Simulation summary

TaPd5P [P4/mmm] was studied in r2SCAN, where its density of states at the Fermi level with spin-orbit coupling equals 0.60 per eV per atom.
Within r2SCAN+rVV10, monoclinic Sr2GaBiP [#11] is found to have a density of states at the Fermi level with spin-orbit coupling of 0.46 per eV per atom.
Within r2SCAN, tetragonal La2Ir2In [#127] is found to have a density of states at the Fermi level with spin-orbit coupling of 0.45 per eV per atom.
Within r2SCAN+rVV10, monoclinic CsKReS4 [#11] is found to have a density of states at the Fermi level with spin-orbit coupling of 0.43 per eV per atom.
Within r2SCAN, monoclinic Fe2IrPd2Pt2 [#12] is found to have a density of states at the Fermi level with spin-orbit coupling of 0.68 per eV per atom.
YNiAuSi2 [I-4m2] was studied in r2SCAN, where its density of states at the Fermi level with spin-orbit coupling equals 0.35 per eV per atom.
Within r2SCAN, monoclinic Cu2Au3Zn4 [#12] is found to have a density of states at the Fermi level with spin-orbit coupling of 0.28 per eV per atom.
tetragonal Zr5B2Te [#140] was studied in r2SCAN, where its density of states at the Fermi level with spin-orbit coupling equals 0.77 per eV per atom.
orthorhombic CsCuAm2S4 [#63] was studied in r2SCAN+rVV10, where its density of states at the Fermi level with spin-orbit coupling equals 0.80 per eV per atom.
monoclinic CsRbPo5 [#8] was studied in r2SCAN+rVV10, where its density of states at the Fermi level with spin-orbit coupling equals 0.08 per eV per atom.
Within r2SCAN, orthorhombic Ca3Pt4Ge4 [#71] is found to have a density of states at the Fermi level with spin-orbit coupling of 0.41 per eV per atom.
monoclinic Na2PbMnBr8 [#10] was studied in r2SCAN+U+rVV10, where its density of states at the Fermi level with spin-orbit coupling equals 0.35 per eV per atom.
Within r2SCAN, tetragonal WMnIr2 [#139] is found to have a density of states at the Fermi level with spin-orbit coupling of 0.61 per eV per atom and a cohesive energy E_c including the spin-orbit interaction of 6.23 eV/atom.
tetragonal NaTl4F12 [#139] was studied in r2SCAN, where its density of states at the Fermi level with spin-orbit coupling equals 0.08 per eV per atom.
orthorhombic BiSn5Se7 [#63] was studied in r2SCAN+rVV10, where its density of states at the Fermi level with spin-orbit coupling equals 0.38 per eV per atom.
ZrRhSn [P-62c] was studied in r2SCAN, where its density of states at the Fermi level with spin-orbit coupling equals 0.40 per eV per atom.
orthorhombic Sr2NiSn3 [#69] was studied in r2SCAN, where its density of states at the Fermi level with spin-orbit coupling equals 0.48 per eV per atom.
tetragonal SnBi [#129] was studied in r2SCAN+rVV10, where its density of states at the Fermi level with spin-orbit coupling equals 0.40 per eV per atom.
Within r2SCAN+rVV10, monoclinic Sr3Pt2Bi4 [#12] is found to have a density of states at the Fermi level with spin-orbit coupling of 0.34 per eV per atom.
tetragonal W2RuB2 [#128] was studied in r2SCAN, where its density of states at the Fermi level with spin-orbit coupling equals 0.27 per eV per atom and its cohesive energy E_c including the spin-orbit interaction equals 7.04 eV/atom.
Within r2SCAN, tetragonal Hf4TiCu [#123] is found to have a density of states at the Fermi level with spin-orbit coupling of 0.82 per eV per atom and a cohesive energy E_c including the spin-orbit interaction of 5.46 eV/atom.
cubic Cu13MnSn3S16 [#218] was studied in r2SCAN, where its density of states at the Fermi level with spin-orbit coupling equals 0.39 per eV per atom.
Within r2SCAN, tetragonal Sc2Ni2Au [#127] is found to have a density of states at the Fermi level with spin-orbit coupling of 0.70 per eV per atom.
orthorhombic BaAu5Ge2 [#71] was studied in r2SCAN, where its density of states at the Fermi level with spin-orbit coupling equals 0.30 per eV per atom.